formula, space group, functional, result
Sr2CeCu2S5, C2/m, r2SCAN, magnitude of the Cu quadrupole coupling constant 9.24 MHz; highest nuclear quadrupole resonance frequency of copper 4.65 MHz
Sn₃Pt₄Sr₂As, "P-4m2, #115", r2SCAN, CIE 1976 lightness 81; a* 0.00; CIELAB b* 14; chroma in the CIE L*a*b* colour space 14
NpO(AsO4), C2/c, r2SCAN shifted to the HSE06 gap, long-wavelength refractive index 1.88; ε_∞ 3.54; n(589 nm) 1.93; optical anisotropy Δn in the long-wavelength limit 0.165; optical birefringence at 589 nm 0.181; Abbe's number 27
Ga₂MgTe₄, "R-3m, #166", r2SCAN+rVV10, m_e* (DOS) 0.11 m₀; effective DOS N_c (T = 300 K) 9.1e+17 cm⁻³; ΔE to next CB 0.61 eV; m_h 1.5 m₀; valence-band density-of-states effective mass 5.4 m₀; effective DOS N_v (T = 300 K) 3.2e+20 cm⁻³
ThRb₃F₇, "Cm, #8", r2SCAN, m_e* (DOS) 0.65 m₀; effective DOS N_c (T = 300 K) 1.3e+19 cm⁻³; ΔE to next CB 1.14 eV; valence-band density-of-states effective mass 38 m₀; effective DOS N_v (T = 300 K) 6e+21 cm⁻³; energy spacing of the two uppermost valence bands 0.00 eV
Ni5Si3, P63/mcm, r2SCAN, optical absorption per unit volume of a small spherical particle in water between 400 and 700 nm 17 μm²/μm³; optical absorption per unit volume of a small spherical particle in water between 700 and 1350 nm 5.1 μm²/μm³
CaNa₄Ge₂Se₆, "C2, #5", r2SCAN+rVV10 shifted to the HSE06 gap, long-wavelength refractive index 2.29; ε_∞ 5.27; n(589 nm) 2.45; optical anisotropy Δn in the long-wavelength limit 0.113; optical birefringence at 589 nm 0.095; Abbe's number 9.5
MoCsH₂Cl₈, "P-1, #2", r2SCAN+U+rVV10, valence-band separation E_v1 − E_v2 within the VBM spin channel 0.35 eV
Ba2GeSe5, P21/c, r2SCAN+rVV10, "occupation n_5p per Ba atom 6.0; barium 5p band centre (filled states only, valence band top at zero) -12.30 eV; occupation n_4s per Ge atom 1.3; germanium 4s band centre (filled states only, valence band top at zero) -9.23 eV; occupation n_4p per Ge atom 2.3; occupation n_4p per Se atom 4.8"
TlSr2CoO5, Cmc21, r2SCAN+U, minimum Co–O interatomic distance 1.78 angstrom; minimum Tl–O interatomic distance 2.29 angstrom; minimum Sr–O interatomic distance 2.50 angstrom
Pb₂KCl₆, "P4₂/mnm, #136", r2SCAN+rVV10, unscreened Drude ħω_p 1.56 eV; minimum Drude plasma frequency over polarization directions 0.52 eV; position of the lowest plasmon resonance 0.94 eV; threshold photon energy ħω_ib for interband absorption 1.79 eV; spectral width of the transmission window above the plasmon 0.85 eV; solar absorptance of an opaque sample 87 %
Ag₂Pd₄Sr, "I4/mmm, #139", r2SCAN, hyperbolic window width 0.00 eV; mean interband ε″ (800–2500 nm) 31